{"compound": "half-Heusler NbRhSn", "method": "HSE06+SOC", "intrinsic Seebeck coefficient at 900 K [μV/K]": -294}